HSE06 + one-dimensional multiphonon theory run on β-silicon nitride, H-vacancy pair (H_{i}–v_{N}), 3-fold Si-coordinated N site, mean distance 1.73 Å, total magnetic moment 1 μB for q = +1 and 0 μB for q = 0, metastable configuration for q = +1 (remark: one charge is never the lowest (negative U); from an extrapolated curve; such values missed their lab check badly, and real capture can be far faster) finished: direct multiphonon capture cross-section at 300 K (hole capture at charge 0) = 5.7e-17 cm², direct multiphonon capture cross-section at 150 K (hole capture at charge 0) = 4.5e-17 cm², direct multiphonon capture cross-section at 450 K (hole capture at charge 0) = 7.1e-17 cm², direct multiphonon capture coefficient at 300 K (hole capture at charge 0) = 6.6e-10 cm³/s, activation energy of the capture cross-section near 300 K (hole capture at charge 0) = 0.01 eV